Computed values

Within r2SCAN, tetragonal HgLiO4P [P-42_1m, no. 113] is found to have an elastic stiffness C11 of 146 GPa, an elastic stiffness C12 of 111 GPa, an elastic stiffness C13 of 64.1 GPa, an elastic stiffness C33 of 83.3 GPa, an elastic stiffness C44 of 27.2 GPa and an elastic stiffness C66 of 63.7 GPa.
cubic Ag3Pd [Pm-3m, no. 221] was studied in r2SCAN, where its elastic stiffness C11 equals 145 GPa, its elastic stiffness C12 equals 109 GPa and its elastic stiffness C44 equals 50.4 GPa.